Computed values

GGA-PBEsol run on Na2InAlS4 [I-4] finished: elastic constant C13 = 30.36 GPa, elastic constant C33 = 26.54 GPa, elastic constant C44 = 18.55 GPa, Poisson's ratio (Hill average) = 0.351, longitudinal speed of sound in a polycrystal = 4.110 km/s, transverse speed of sound in a polycrystal = 1.966 km/s